First-principles data

compound & system & theory & remark & shortest Hf–Hf distance [Å] & shortest Hf–Si distance [Å] & shortest Si–Si distance [Å] \\
\hline
structurally amorphous HfSi$_2$ & liquid-quenched & GGA-PBEsol & a learned potential made the glass & 2.89 & 2.55 & 2.28 \\